Formula, Symmetry, Functional, Resistivity–mean free path product along the worst axis [×10⁻¹⁶ Ω m²]
Ba2Mg6AgAl, R-3m, r2SCAN, 46.5